First-principles data

Au4Ag7 [#187]; optB88-vdW; density of states within about 0.4 eV of the Fermi level: 0.283 states/eV per atom
TiMo2RuN4 [#164]; DFT (PBEsol) (remark: doubtful: the cell is unstable against strain in DFT); elastic constant C11: 549.5 GPa; elastic constant C12: 235.0 GPa; elastic constant C13: 207.6 GPa; elastic constant C33: 696.8 GPa; elastic constant C44: -66.38 GPa
CaPb2O2Cl2, ultrathin sheet; DFT-LDA; electron affinity: 3.6 eV
tetragonal rutile tin(IV) oxide(101) slab, 8.0 Å film; HSE06 hybrid DFT; surface energy: 1.6 J/m2
ZrNb3C3 [#160], neutral Zr-site vacancy (V_Zr), 28-atom cell; r2SCAN+SOC; density of states within about 0.4 eV of the Fermi level: 0.502 states/eV per atom
ordered TiTa0.5Nb0.5Se4 [#8]; GFN1-xTB (tight binding); volume: 22 Å³/atom
Cs2WOBrCl4 [#107]; SCAN+rVV10; calculated band gap: 0.0 eV
lutetium scandium oxide [#194], Sc-site Y (Y_Sc), 1 in 6; PET-OMAD-S (machine-learned potential); substitution energy: 0.4 eV
FeNi3S4 [P-43m], neutral Fe vacancy, 32-atom cell, from the pure elements; r2SCAN meta-GGA (remark: doubtful); formation energy: 1.9 eV
L10 FeNi [P4/mmm]; PBEsol+DMFT; largest lasting moment of a d shell in the paramagnet: 2.063 μB; largest instantaneous moment of a d shell: 2.491 μB
barium titanium oxide [#20], Ba-site Y (Y_Ba) (site 1 of 2), 1 in 6; r2SCAN meta-GGA; substitution energy: 0.1 eV
La3Pt2CuIn3(10-10) slab [#189], 6.7 Å film; r2SCAN meta-GGA; surface energy: 1.2 J/m2